Crystal  Case  Functional  Remark  ²H C_Q [MHz]  η (EFG)
amorphous InGaO_x (In/Ga = 2/1)  H atom (of a hydroxyl; nearest O at 0.971 and 2.20 Å; its O has In at 2.23 Å (which has 6 O), In at 2.26 Å (5 O)) at interstitial H (charge +1; as a hydroxyl; nearest metals In at 2.6 Å, In at 2.6 Å, In at 2.8 Å, Ga at 2.8 Å and Ga at 3.0 Å)  LAK on r2SCAN geometries  such values missed their lab check, which had only other elements; a learned potential made the glass  0.285  0.08
amorphous phase of In-Ga-Zn-O with 1:2:1 cation stoichiometry  H atom (neighbours Zn at 1.65 Å (which has 3 O), Ga at 1.81 Å (5 O); nearest O at 2.43 and 2.70 Å) at interstitial H (charge -1; as H on metal; nearest metals Zn at 1.6 Å, Ga at 1.8 Å, Ga at 2.6 Å, Ga at 3.2 Å and In at 3.2 Å)  r2SCAN  such values missed their lab check, which had only other elements; a learned potential made the glass; usually not the lowest form at this charge; includes a lasting rearrangement of the glass  0.066  0.21
amorphous phase of In-Ga-Zn-O with 2:1:2 cation stoichiometry  H atom (of a hydroxyl; nearest O at 1.000 and 1.70 Å; its O has Ga at 1.82 Å (which has 4 O), Zn at 1.99 Å (4 O)) at interstitial H (charge -1; as a hydroxyl; nearest metals Ga at 2.3 Å, Zn at 2.4 Å, In at 2.9 Å, Zn at 3.1 Å and In at 3.3 Å)  LAK on r2SCAN geometries  such values missed their lab check, which had only other elements; a learned potential made the glass; the structure isn't a minimum in HSE06; metals trap two of the electrons, and in HSE06 such forms are almost never as stable as charge +1; includes a lasting rearrangement of the glass  0.191  0.18
amorphous GaZnO_x (Ga/Zn = 2/1)  H atom (neighbours Ga at 1.72 Å (which has 4 O), Ga at 1.73 Å (3 O); nearest O at 2.73 and 2.81 Å) at an O vacancy holding one H (charge -1; as H on metal; the missing O was bonded to 2 Ga and 1 Zn; nearest metals Ga at 1.8 Å, Ga at 1.9 Å, Ga at 3.1 Å, Ga at 3.1 Å and Zn at 3.3 Å)  LAK on r2SCAN geometries  such values missed their lab check, which had only other elements; a learned potential made the glass; metals trap two of the electrons  0.075  0.19
amorphous In-Ga-Zn oxide (In:Ga:Zn = 5:1:3)  H atom (neighbours Zn at 1.70 Å (which has 3 O), In at 1.89 Å (5 O); nearest O at 2.48 and 2.53 Å) at interstitial H (charge -1; as H on metal; nearest metals Zn at 1.7 Å, In at 1.9 Å, Zn at 2.5 Å, Ga at 2.9 Å and In at 3.2 Å)  LAK on r2SCAN geometries  such values missed their lab check, which had only other elements; a learned potential made the glass; usually not the lowest form at this charge  0.043  0.58
amorphous phase of In-Ga-Zn-O with 1:3:6 cation stoichiometry  H atom (neighbours Ga at 1.58 Å (which has 3 O), Zn at 2.02 Å (3 O), Zn at 2.15 Å (4 O); nearest O at 2.37 and 2.72 Å) at an O vacancy holding one H (charge -1; as H on metal; the missing O was bonded to 1 Ga and 3 Zn; nearest metals Ga at 1.8 Å, Zn at 2.0 Å, Zn at 2.0 Å, Zn at 2.6 Å and In at 3.3 Å)  LAK on r2SCAN geometries  such values missed their lab check, which had only other elements; a learned potential made the glass; it may ionize in a larger cell; metals trap two of the electrons, and in HSE06 such forms are almost never as stable as charge +1  0.076  0.27
amorphous In-Ga-Zn oxide (In:Ga:Zn = 4:1:1)  H atom (neighbours In at 1.84 Å (which has 4 O), In at 1.93 Å (5 O); nearest O at 2.61 and 2.64 Å; H at 2.09 Å) at an O vacancy holding two H (charge 0; as two H on metals; the missing O was bonded to 3 In and 1 Zn; nearest metals In at 2.2 Å, Zn at 2.2 Å, In at 2.3 Å, In at 2.5 Å and Ga at 3.2 Å)  LAK on r2SCAN geometries  such values missed their lab check, which had only other elements; a learned potential made the glass  0.049  0.48
amorphous phase of In-Ga-Zn-O with 3:1:1 cation stoichiometry  H atom (neighbours Ga at 1.76 Å (which has 5 O), In at 1.88 Å (4 O); nearest O at 2.47 and 2.50 Å) at interstitial H (charge -1; as H on metal; nearest metals Ga at 1.8 Å, In at 1.9 Å, Zn at 3.0 Å, In at 3.4 Å and In at 3.4 Å)  r2SCAN  such values missed their lab check, which had only other elements; a learned potential made the glass; usually not the lowest form at this charge  0.061  0.23
amorphous GaZnO_x (Ga/Zn = 1/2)  H atom (of a hydroxyl; nearest O at 0.996 and 1.68 Å; its O has Zn at 2.00 Å (which has 4 O), Zn at 2.06 Å (4 O), Ga at 2.12 Å (3 O)) at interstitial H (charge -1; as a hydroxyl; nearest metals Zn at 2.5 Å, Ga at 2.5 Å, Zn at 2.6 Å, Ga at 2.7 Å and Zn at 2.8 Å)  LAK on r2SCAN geometries  such values missed their lab check, which had only other elements; a learned potential made the glass; it may ionize in a larger cell; metals trap two of the electrons, and in HSE06 such forms are almost never as stable as charge +1  0.203  0.04
amorphous InGaO_x (In/Ga = 1/5)  H atom (neighbours Ga at 1.53 Å (which has 3 O); nearest O at 2.33 and 2.76 Å) at interstitial H (charge -1; as H on metal; nearest metals Ga at 1.5 Å, Ga at 2.7 Å, Ga at 2.9 Å, In at 3.2 Å and Ga at 3.3 Å)  r2SCAN  such values missed their lab check, which had only other elements; a learned potential made the glass; usually not the lowest form at this charge; includes a lasting rearrangement of the glass  0.079  0.06
amorphous In-Ga-Zn oxide (In:Ga:Zn = 1:1:2)  H atom (of a hydroxyl; nearest O at 0.988 and 1.76 Å; its O has Zn at 2.08 Å (which has 4 O), Zn at 2.11 Å (4 O), In at 2.13 Å (5 O)) at interstitial H (charge +1; as a hydroxyl; nearest metals Zn at 2.4 Å, Zn at 2.6 Å, Ga at 2.6 Å, In at 2.8 Å and Ga at 2.8 Å)  HSE06 on r2SCAN geometries  such values missed their lab check, which had only other elements; a learned potential made the glass  0.224  0.04
amorphous InZnO_x (In/Zn = 1/3)  H atom (neighbours Zn at 1.63 Å (which has 4 O); nearest O at 2.31 and 2.48 Å; H at 1.30 Å) at two interstitial H from a split H2 (charge 0; as one H on metal and a hydroxyl; the metals nearest to either H are Zn at 1.6 Å, Zn at 2.3 Å, Zn at 2.4 Å, Zn at 2.4 Å and Zn at 2.6 Å)  LAK on r2SCAN geometries  such values missed their lab check, which had only other elements; a learned potential made the glass  0.054  0.55